{"formula": "Ta₂Rh₅Ge", "sg": "Pbam", "xc": "r2SCAN", "Drude plasma frequency [eV]": 2.60, "root-mean-square Fermi velocity [×10⁵ m/s]": 2.35, "ρ·λ [×10⁻¹⁶ Ω m²]": 19.1, "minimum plasma energy ħω_p [eV]": 2.44, "largest principal value of ω_p [eV]": 2.69, "ρλ product along the best axis [×10⁻¹⁶ Ω m²]": 18.8}